Calculated properties

Hf3NbS8 [Pm-3m], at 4.5 GPa by DFT (PBEsol) (remark: doubtful: the average over energy may be far from the value at the Fermi level itself, and can even change the other way) -> DOS near EF (about ±0.4 eV) 0.489 states/eV per atom
monoclinic ordered Hf₀.₅Zr₀.₅O₂ [Pc, No. 7], (001) biaxial strain, ε∥ = -1.5%, ε⊥ = 0 by r2SCAN meta-GGA -> calculated minimum direct band gap 4.767 eV